Simulation summary

La3Mg2Bi6 (space group C2/m) by r²SCAN+rVV10 → closest Mg–Bi contact distance 2.87 Å, dNN(Bi–Bi) 3.21 Å, closest La–Bi contact distance 3.36 Å
tetragonal Ca2Ir3CuSn4 (space group P-4m2) by DFT (r2SCAN) → closest Ir–Sn contact distance 2.59 Å, closest Cu–Sn contact distance 2.62 Å, closest Ca–Sn contact distance 3.40 Å
HfCu6Ga6 (space group Immm) by DFT (r2SCAN) → dNN(Cu–Cu) 2.48 Å, closest Cu–Ga contact distance 2.48 Å, dNN(Ga–Ga) 2.55 Å, closest Hf–Ga contact distance 2.86 Å
trigonal AcZnPuO6 (space group P312) by r²SCAN+U → closest Pu–O contact distance 2.00 Å, closest Zn–O contact distance 2.11 Å, closest Ac–O contact distance 2.52 Å
hexagonal Nb6CoGa2 (space group P-62m) by DFT (r2SCAN) → closest Nb–Co contact distance 2.47 Å, closest Nb–Ga contact distance 2.72 Å
orthorhombic MnFe2Ge2 (space group Pmma) by DFT (r2SCAN) → closest Fe–Ge contact distance 2.41 Å, dNN(Fe–Fe) 2.51 Å, dNN(Mn–Mn) 2.58 Å
monoclinic Sr2NpHfS6 (space group P21/c) by DFT (r2SCAN) → closest Hf–S contact distance 2.53 Å, closest Np–S contact distance 2.67 Å, closest Sr–S contact distance 2.99 Å
Cs3Mn2H9 (space group P63/mmc) by DFT (r2SCAN) → closest Mn–H contact distance 1.70 Å, closest Cs–H contact distance 3.10 Å
orthorhombic NaAg2(HF2)F2 (space group Fmm2) by DFT (r2SCAN) → closest H–F contact distance 1.14 Å, closest Na–F contact distance 2.20 Å, closest Ag–F contact distance 2.38 Å
orthorhombic Sr5Fe5O14 (space group Pmmm) by r²SCAN+U → closest Fe–O contact distance 1.84 Å, closest Sr–O contact distance 2.62 Å
monoclinic Pr5O4(TeO3)2Br3 (space group C2/m) by DFT (r2SCAN) → closest Te–O contact distance 1.84 Å, closest Pr–O contact distance 2.31 Å, closest Pr–Br contact distance 3.18 Å
rhombohedral Hf4C2Te (space group R-3m) by DFT (r2SCAN) → closest Hf–C contact distance 2.26 Å, closest Hf–Te contact distance 2.96 Å
Cr3Te2S2 (space group C2/m) by DFT (r2SCAN) → closest Cr–S contact distance 2.39 Å, closest Cr–Te contact distance 2.81 Å
orthorhombic V2Ru5As (space group Pbam) by DFT (r2SCAN) → closest Ru–As contact distance 2.47 Å, closest V–Ru contact distance 2.51 Å
Np2O2Cl5 (space group C2/m) by r²SCAN+U → closest Np–O contact distance 2.03 Å, closest Np–Cl contact distance 2.74 Å
monoclinic Zr2AuAl2 (space group C2/m) by DFT (r2SCAN) → closest Au–Al contact distance 2.50 Å, closest Zr–Al contact distance 2.85 Å
tetragonal Y5Pd2Al (space group I4/mcm) by DFT (r2SCAN) → dNN(Pd–Pd) 2.91 Å, closest Y–Pd contact distance 2.98 Å, closest Y–Al contact distance 3.26 Å
hexagonal Zr3Cu3Al2 (space group P63/mcm) by DFT (r2SCAN) → dNN(Al–Al) 2.60 Å, closest Zr–Cu contact distance 2.63 Å
monoclinic Y2Ag3SnSe6 (space group C2/m) by DFT (r2SCAN) → closest Ag–Se contact distance 2.82 Å, closest Y–Se contact distance 2.86 Å, closest Sn–Se contact distance 2.87 Å
tetragonal K2PbI2F2 (space group I4/mmm) by r²SCAN+rVV10 → closest Pb–F contact distance 2.41 Å, closest Pb–I contact distance 3.19 Å, closest K–F contact distance 3.21 Å
orthorhombic NaCuZrTeSe2 (space group Cmcm) by DFT (r2SCAN) → closest Cu–Se contact distance 2.40 Å, closest Cu–Te contact distance 2.59 Å, closest Zr–Se contact distance 2.71 Å, closest Na–Se contact distance 3.06 Å
Ba6Ge2NF (space group P21/c) by r²SCAN+rVV10 → closest Ba–N contact distance 2.69 Å, closest Ba–F contact distance 2.85 Å, closest Ba–Ge contact distance 3.31 Å
orthorhombic CaZrNi10 (space group Pmmm) by DFT (r2SCAN) → dNN(Ni–Ni) 2.34 Å, closest Zr–Ni contact distance 2.69 Å, closest Ca–Ni contact distance 2.81 Å
rhombohedral PtCuZn6 (space group R-3m) by DFT (r2SCAN) → closest Cu–Zn contact distance 2.54 Å, dNN(Zn–Zn) 2.57 Å, closest Pt–Zn contact distance 2.63 Å